Computed values

gas-phase ligand exchange Cu(dmap)2 + SiH2Cl2 → CuH(dmap) + SiHCl2OCH(CH2N(CH3)2)(CH3), dmap: 1-dimethylamino-2-propoxide by ωB97X-D3(BJ) → transition-state entropy at 298 K and 1 bar (relative to the separated reactants, doublet path, step 1 of 2) -208.8 J/(mol K), zero-point contribution to the transition-state enthalpy (relative to the separated reactants, doublet path, step 1 of 2) 11.9 kJ/mol
gas-phase protolysis Ru(CH2CHCH2)2(cod) + HCl → Ru(CH2CHCH2)(cod)Cl + CH3CHCH2, cod: 1,5-cyclooctadiene by ωB97X-D3(BJ) → entropy of the singlet transition state for step 2 of 2 relative to the separated reactants at 298 K and 1 bar -125.4 J/(mol K), zero-point vibrational energy (ZPVE) of the transition state relative to the separated reactants for singlet step 2 of 2 10.7 kJ/mol
the gas-phase reaction RuCp2 + Si(OH)(OSiH3)3 → RuCp(OH) + Si(OSiH3)3(cyclo[CHCHCHCHCH]), second reactant: a molecular model of a lone silanol; surface modeled: silica by ωB97X-D3(BJ) (remark: another of the model's groups binds in the highest saddle, which may lie too low) → entropy of the singlet transition state for step 1 of 2 relative to the separated reactants at 298 K and 1 bar -222.9 J/(mol K), zero-point vibrational energy (ZPVE) of the transition state relative to the separated reactants for singlet step 1 of 2 4.6 kJ/mol
gas-phase ligand exchange Ir(EtCp)(CO)2 + AlCl3 → IrCl(CO)2 + Al(EtCp)Cl2 by ωB97X-D3(BJ) → entropy of the singlet transition state for step 2 of 2 relative to the separated reactants at 298 K and 1 bar -195.5 J/(mol K), zero-point vibrational energy (ZPVE) of the transition state relative to the separated reactants for singlet step 2 of 2 0.6 kJ/mol
gas-phase ligand exchange Ni(CH2CHCH2)Cp + SiH2I2 → NiCpI + SiH2ICH2CHCH2 by ωB97X-D3(BJ) → entropy of the singlet transition state for step 2 of 2 relative to the separated reactants at 298 K and 1 bar -185.1 J/(mol K), zero-point vibrational energy (ZPVE) of the transition state relative to the separated reactants for singlet step 2 of 2 4.1 kJ/mol
gas-phase reaction of CpMo(CO)2(allyl) with AlH(CH₃)₂ to give CpMo(CO)2H and Al(CH₂CHCH₂)(CH₃)₂ by ωB97X-D3(BJ) → entropy of the singlet transition state for step 1 of 2 relative to the separated reactants at 298 K and 1 bar -183.9 J/(mol K), zero-point vibrational energy (ZPVE) of the transition state relative to the separated reactants for singlet step 1 of 2 3.3 kJ/mol
the gas-phase protolysis NbH3Cp2 + HI → NbH3CpI + CpH by ωB97X-D3(BJ) → entropy of the singlet transition state for step 2 of 2 relative to the separated reactants at 298 K and 1 bar -133.7 J/(mol K), zero-point vibrational energy (ZPVE) of the transition state relative to the separated reactants for singlet step 2 of 2 12.5 kJ/mol
gas-phase ligand exchange MoCp2Cl2 + AlH3 → MoHCpCl2 + AlH2Cp by ωB97X-D3(BJ) → entropy of the singlet transition state for step 1 of 2 relative to the separated reactants at 298 K and 1 bar -165.2 J/(mol K), zero-point vibrational energy (ZPVE) of the transition state relative to the separated reactants for singlet step 1 of 2 5.2 kJ/mol
gas-phase silylation Mo(CH2CHCH2)Cp(CO)2 + SiHCl3 → Mo(SiCl3)Cp(CO)2 + CH3CHCH2 by ωB97X-D3(BJ) → S(TS) − S(reactants) at 298 K and 1 bar, singlet path, reactants at infinite separation -168.8 J/(mol K), ΔZPE‡ (singlet path, relative to separated reactants) -4.1 kJ/mol
oxidative addition Pt(PF₃)₃(g) + HI(g) → PtHI(PF₃)₃(g) by ωB97X-D3(BJ) → S(TS) − S(reactants) at 298 K and 1 bar, singlet path, reactants at infinite separation -136.3 J/(mol K), ΔZPE‡ (singlet path, relative to separated reactants) 1.4 kJ/mol
WCl₆ + Al(N(CH₃)₂)3 → W(N(CH₃)₂)Cl₅ + Al(N(CH₃)₂)2Cl (ligand exchange, gas phase) by ωB97X-D3(BJ) (ωB97X-V for some structures) → entropy of the singlet transition state for step 1 of 2 relative to the separated reactants at 298 K and 1 bar -171.4 J/(mol K), zero-point vibrational energy (ZPVE) of the transition state relative to the separated reactants for singlet step 1 of 2 -0.5 kJ/mol